| Crystal | Space group | Functional | Remark | Mixing energy relative to ScInN2 and ScAlN2 in the C2/m structure [meV atom⁻¹] |
|---|---|---|---|---|
| Sc3AlIn2N6 | C2/m | vdW-DF-cx | doubtful: it includes the strain energy of another functional's geometry | 10.85 |
| ordered Sc0.5Al0.25In0.25N | Cm | GGA-PBE | doubtful: it includes the strain energy of another functional's geometry | 31.70 |